formula	space group	method	remark	enthalpy of mixing ΔH_mix from the I4/mmm end members Cs₂RuF₂Br₄ and Cs₂RuF₂I₄ [meV/atom]
Cs₂RuF₂IBr₃	Fmm2	optB88-vdW	doubtful: it includes the strain energy of another functional's geometry	4.132